Calculated properties

Formula	Space group	Method	Result
sodium magnesium niobium oxide Na₂MgNb₄O₈	P2/m	r2SCAN meta-GGA	V/N 11 Å3/atom
Ge4Te5	P-3m1	r2SCAN meta-GGA	ΔH_f 0.0 eV atom⁻¹